DFT results

At the RPBE on rescaled PBEsol geometries level, a freestanding 1.2-nm-thick (110)-oriented thin film of cobalt aluminide in Pm-3m (thickness: 6 atomic layers, adsorbate: O (ordered, top side only), coverage: 8.9 atoms/nm²) (remark: this method missed its lab check on elements' work functions) shows a work function Φ averaged over both faces of 5.21 eV. At the r2SCAN+rVV10//rev-vdW-DF2 level, loss of a C atom from CCHCC* to the Rh(211) surface, leaving CCHC* + C* (remark: not checked against measurements; the slab's lower magnetic state isn't used) shows a ΔEr (each adsorbed species calculated separately) of -0.74 eV. According to LAK on r2SCAN geometries, 1.3×10²¹ cm⁻³ As-doped SiC (polytype 4H, P63mc, Si-site dopant fraction 2.78%) (ordered neutral k-site dopants, 4 C neighbors, undoped-host lattice (r2SCAN), site sym. 3m, w/o SOC) (remark: the same calculation in HSE06 missed its lab check; another form is close in energy, and other methods may prefer it) has a m*_opt (undoped host, rigid bands, same electron concentration) of 0.456 m_0 and an unscreened plasma energy of the undoped host in the rigid-band approximation at the same electron concentration of 2.02 eV. According to HSE06 ΔSCF, an O atom (bonded to 3 Hf at 2.06 to 2.12 Å; 1.5 Å from the defect's centre; 5.9 Å into the amorphous HfO2 from the interface) at interstitial H (charge +1; 4.7 Å into the amorphous HfO2 from the interface) in a stack of amorphous HfO2 on amorphous Al2O3 (remark: atoms' shifts narrowly missed their lab check; one small model of the interface) has a ΔBE (O 1s, same atom, with defect minus without) of 0.47 eV. According to r2SCAN+rVV10, aniline adsorbed on bare Ru(10-10) (0.92 nm² cell) (remark: r2SCAN+rVV10's magnetism here may be an artefact) has a shortest C–Ru distance between the molecule and the surface (C in the molecule, Ru in the surface) of 2.14 Å, a shortest N–Ru distance between the molecule and the surface (N in the molecule, Ru in the surface) of 2.16 Å, an increase in d(C-C) over its gas-phase value for the adsorbed molecule's most stretched C-C bond of 6 % and a Bader net charge of the adsorbate of -0.43 e. At the ωB97M-V//ωB97X-D3(BJ) level, the gas-phase dissociative ionization e⁻ + SnMe3(OAc) → SnMe3 + OAc⁺ (rearranged) + 2 e⁻ (remark: not checked against measurements) shows a 0 K thermochemical threshold energy of 11.83 eV. At the r²SCAN level, an O atom (bonded to 1 In and 2 Ga at 1.80 to 2.14 Å) in amorphous 2:2:1 indium-gallium-zinc oxide (pristine structure from quench run 6) (remark: such values missed their lab check; a learned potential made the glass) shows a ¹⁷O quadrupolar coupling constant C_Q of 5.22 MHz and an EFG asymmetry parameter η of 0.37. According to DD-r2SCAN, Mg at the Hf position in monoclinic hafnium oxide (M_tot = 0 μ_B at q = 0, M_tot = 1 μ_B at q = -1) (remark: one charge is never the lowest (negative U); the carrier changes its orbital on the way; one vibration describes it poorly; the host also self-traps holes; from an extrapolated curve; such barriers missed their lab check, and real ones can be far lower) has a Marcus barrier for hole capture in charge state -1 of 0.23 eV. At the r2SCAN + spin-orbit coupling + Boltzmann transport with a constant mean free path level, silver orthoborate in R32 (r²SCAN geometry) (remark: not checked against measurements; the lattice has imaginary phonons at 295 K in one or more functionals) shows a transverse orbital magnetoresistance Δρ/ρ at Bλ = 100 T nm (averaged over three axes) of 0.60 %, a transverse orbital magnetoresistance Δρ/ρ at Bλ = 1000 T nm (averaged over three axes) of 35 %, a longitudinal orbital MR ratio [ρ(B) − ρ(0)]/ρ(0) at Bℓ = 100 T nm, three-axis mean of 0.12 % and a longitudinal orbital MR ratio [ρ(B) − ρ(0)]/ρ(0) at Bℓ = 1000 T nm, three-axis mean of 4.9 %. At the r2SCAN-D4/SMD//B3LYP-D4 level, Si-N bond breaking by HF2⁻ (aqueous, SiO_xN_y cluster model Si(OSiH3)(NH2)2-NHSiH3) (associative attack at 1 molar etchant, with 3 more water molecules included explicitly) (remark: this method missed its lab check; probably overstates the barrier, as another protonated group would leave first; ωB97M-V's Si-N barriers are far below those from measured etch rates) shows an overall free-energy barrier ΔG‡ (25 °C, largest climb from the reactants or any earlier minimum) of 79.2 kJ mol⁻¹ and a log10 of the per-bond transition state theory rate in s⁻¹ at 25 °C in 1 M etchant of -1.1. According to r2SCAN+rVV10, wurtzite AlN with Sc on 25% of the cation sites ((0001) film at -2% biaxial strain, one quasi-random Al36Sc12N48 cell) (remark: not checked against measurements) has a κ⊥ (static, perpendicular to c, fixed strain) of 8.83 and a static k value along c at fixed strain of 10.96. According to LC-ωPBE-D3(BJ)/SMD//B3LYP-D4, the cleavage of the Si–O bond by HF in water for the Si(OSiH3)2(OH)-OH cluster model of SiO2 (associative attack at 1 molar etchant, with 3 more water molecules included explicitly) (remark: this method missed its lab check) has a Gibbs free energy of the product complex relative to the separated reactants at 25 °C of 6.7 kJ mol⁻¹.